[DFT-PBEsol] WSeO₆ in P4mm: single-crystal elastic constant C44 = 39.81 GPa, Poisson's ratio (Hill) = 0.231, polycrystalline P-wave velocity = 5.796 km/s, S-wave velocity of the polycrystalline material = 3.428 km/s, Debye temperature from elastic wave velocities = 480.9 K
[MACE-MPA-0 (machine-learned potential)] InAlN₂ in P-4m2: ΔE relative to P-6m2 = -323.4 meV atom⁻¹
[PET-OMAD-S (machine-learned potential)] NaI in P63/mmc (remark: doubtful: it includes the strain energy of another functional's geometry): ΔH_f = -1.33 eV/atom [experimental value: NaI (Fm-3m): formation enthalpy -288 kJ/mol, or -1.49 eV/atom (298 K)]
[PBE+D3(BJ)] Nb₂Re₂Se₇Te in Pm, under biaxial strain of -1.5% in the (001) plane: cell parameter a = 5.889 angstrom, unit cell dimension b = 3.244 angstrom, cell length c = 12.70 angstrom, density = 8.479 g/cm^3, ⟨d_NN⟩ = 2.554 angstrom, shortest Se–X distance (X in the first shell) = 2.474 angstrom
[DFT-PBEsol] Mg2CdCaSe4 in Cm, on the lattice of Mg2CdCaS4: harmonic mean of the directional hole effective masses = 0.477 m0
[BLYP] TlCuMnN₂ in P-4m2: density of states N(E) averaged over approximately E_F ± 0.2 eV = 0.446 states/eV per atom, spin polarization around the Fermi energy = 54.22 %, largest atomic spin magnetic moment = 3.038 Bohr magnetons
[DFT-PBE] GaAl2AsSb2 in P3m1: average electron effective mass = 0.07 m0
[DFT-r2SCAN] GeSi₂O₆ in C2, under uniaxial strain of -1.5% in the [001] direction: average electron effective mass = 0.53 m0